Crystal; System; Theory; Remark; Result
N vacancy with added O near the SiO2/Si3N4 interface; 1.8 angstroms inside the Si3N4 (amorphous) from interface 1; r²SCAN; "one site in one model; not checked against measurements"; "reaction energy for defect passivation using O2 molecules as source or sink of atoms, Fermi level at the middle of the amorphous Si3N4 band gap (exothermic negative) -5.10 eV; energy change on passivating with H2O and liberating H2 (negative if exothermic), EF at mid-gap of amorphous Si3N4 -2.61 eV"
N vacancy with added O near the Al2O3/GaN(0001) interface; 4.1 Å deep in GaN, interface 1, Ga-face (0001) GaN/Al2O3; HSE; "one site in one model; not checked against measurements"; "ΔE_rxn for passivation at EF = (EC + EV)/2 of GaN (molecular O2 reservoir, negative = exothermic) -5.18 eV; passivation reaction energy (negative if exothermic) from H2O, releasing H2 (Fermi level at mid-gap of GaN) -2.56 eV"